Within DFT (LDA), a nanosheet of In4TeSe2S (remark: doubtful: it includes the strain energy of another functional's geometry) is found to have an E_mix (reference: In4Se3S and In4Te3S sheets of the same type) of 1.316 meV atom⁻¹.